DFT results

Calculations on Sr2AuP (Fm-3m) with PBEsol yield a volume of 25 Å³ per atom.

With PBEsol, we obtain for Mo4Ni3 (P6/mmm, #191) a softest optical mode frequency at q = 0 (negative if unstable) of 75.62 cm⁻¹.

Calculations on MnFeF6 (R-3, #148) with r2SCAN (remark: not the ground state) yield a formation energy from the elements of -2.7 eV atom⁻¹.

With MS2, we obtain for NaCl-type SrO (biaxial ε∥ = -2.4%, (110) plane) a calculated VBM–CBM gap of 3.5 eV. In experiments on unstrained SrO (Fm-3m), the band gap is 5.8 eV.